NiCu$_{6}$ in C2/m, no. 12 by LDA -> density of electronic states g(E) within roughly 0.2 eV on either side of the Fermi level 0.415 states/eV per atom
CoPtNi in Imm2, no. 44 by PBE -> density of electronic states g(E) within roughly 0.2 eV on either side of the Fermi level 0.939 states/eV per atom, mean Fermi speed 3.241 10⁵ m/s, spin polarisation near the Fermi level -61.08 %, maximum local spin moment 1.830 Bohr magnetons
YCI in C2/m, no. 12, atomically thin sheet, 1 monolayer by r²SCAN -> density of electronic states g(E) within roughly 0.2 eV on either side of the Fermi level 0.298 states/eV per atom
IrNiSi$_{2}$ in Pmc2$_{1}$, no. 26, (010) slab, 12.0 Å thin film by PBE -> density of electronic states g(E) within roughly 0.2 eV on either side of the Fermi level 0.361 states/eV per atom
TiVCN in P4/mmm, no. 123 by r²SCAN+rVV10 -> density of electronic states g(E) within roughly 0.2 eV on either side of the Fermi level 0.523 states/eV per atom, mean Fermi speed 4.814 10⁵ m/s
ScAu$_{2}$ in I4/mmm, no. 139, (001) slab, 13.2 Å thin film by PBE -> density of electronic states g(E) within roughly 0.2 eV on either side of the Fermi level 0.720 states/eV per atom
TaWN$_{2}$ in Pmn2$_{1}$, no. 31 by PBE -> density of electronic states g(E) within roughly 0.2 eV on either side of the Fermi level 0.500 states/eV per atom
Zr$_{2}$Au in I4/mmm, no. 139, (100) slab, 9.9 Å thin film by r²SCAN -> density of electronic states g(E) within roughly 0.2 eV on either side of the Fermi level 0.867 states/eV per atom
HfTi$_{2}$N$_{2}$O in I4mm, no. 107, (110) slab, 4.3 Å thin film by PBE -> density of electronic states g(E) within roughly 0.2 eV on either side of the Fermi level 0.507 states/eV per atom
SrGaAl, (11-20) film, about 11 Å thick, with In for the outermost Al by PBEsol -> density of electronic states g(E) within roughly 0.2 eV on either side of the Fermi level 0.799 states/eV per atom
RuCoGeSi in P2$_{1}$, no. 4 by PBEsol -> density of electronic states g(E) within roughly 0.2 eV on either side of the Fermi level 0.489 states/eV per atom, spin polarisation near the Fermi level -20.38 %, maximum local spin moment 0.705 Bohr magnetons
VO2, (100) film, about 9 Å thick by PBE -> density of electronic states g(E) within roughly 0.2 eV on either side of the Fermi level 0.405 states/eV per atom, spin polarisation near the Fermi level 98.59 %, maximum local spin moment 1.347 Bohr magnetons
TaNbGa6 in C2/m, (010) surface, 9.6 Å film by PBE -> density of electronic states g(E) within roughly 0.2 eV on either side of the Fermi level 0.466 states/eV per atom
RuNiAl$_{2}$ in P4/mmm, no. 123, (110) slab, 12.6 Å thin film by PBEsol -> density of electronic states g(E) within roughly 0.2 eV on either side of the Fermi level 0.476 states/eV per atom
La2NiSi3 in P-6m2, (11-20) surface, 6.0 Å film by LDA -> density of electronic states g(E) within roughly 0.2 eV on either side of the Fermi level 0.944 states/eV per atom
ZrTaC$_{2}$ in P4/mmm, no. 123 by r²SCAN -> density of electronic states g(E) within roughly 0.2 eV on either side of the Fermi level 0.263 states/eV per atom, mean Fermi speed 8.092 10⁵ m/s